| Formula | Symmetry | Case | Theory | Remark | Result |
|---|---|---|---|---|---|
| zircon (ZrSiO₄) | - | P–vacancy defect pair (P_Si–v_Si), charge -3, atom: O with 2 Zr at 1.91 to 1.99 Å, 1.8 Å from the defect | r²SCAN ΔSCF | such values missed their lab check | O 1s XPS chemical shift relative to the defect-free host -2.99 eV; O 1s BE shift due to initial-state effects, relative to the perfect lattice -2.34 eV; final-state term of the O 1s CLS (referenced to the defect-free bulk) -0.65 eV |
| beta-Si₃N₄ | #176 | Al–Mg defect pair (Al_Si–Mg_Si), charge 0, spin 1/2, about C1 symmetry, nucleus: Si with 4 N at 1.72 to 1.74 Å, 1.73 Å from the atom with the most spin, mean of 2 alike | r²SCAN on HSE06 geometries | the isotropic part lacks core polarization | ²⁹Si Fermi contact term 21.6 MHz; ²⁹Si anisotropic hyperfine parameter b (with A∥ = a + 2b) 0.22 MHz |